Simulation summary

SrCaFeN2 [C2/m], uniaxial [100] strain of -1.5%
functional: HSE06 hybrid DFT
theoretical minimum vertical band gap: 2.215 eV
highest spin moment of any atom: 3.220 μ_B
strain-induced change in total energy: 0.524 meV per atom
axial stress under uniaxial loading (tensile positive): -0.569 GPa

Sr4ZnCdSn4O2S12 [P-4], lattice parameters set to Sr4ZnCdGe4O2S12 values
functional: HSE06 hybrid DFT
theoretical minimum vertical band gap: 3.238 eV
G_Hill: 20.76 GPa
Young's modulus (Voigt–Reuss–Hill average): 55.58 GPa
single-crystal elastic constant C11: 86.09 GPa
single-crystal elastic constant C12: 48.20 GPa
single-crystal elastic constant C13: 37.11 GPa

Al3Ga4N4P3 [Imm2]
functional: HSE06 hybrid DFT
theoretical minimum vertical band gap: 0.834 eV

CuTeBiSe [R3m]
functional: r2SCANh
theoretical minimum vertical band gap: 1.419 eV